With r2SCAN-D4//ωB97X-D3(BJ), we obtain for the gas-phase dissociative electron attachment e⁻ + Te(NH2)(NEt2) → Te(NH2) + NEt2⁻ (remark: not checked against measurements) a thermochemical threshold at 0 K of 0.97 eV.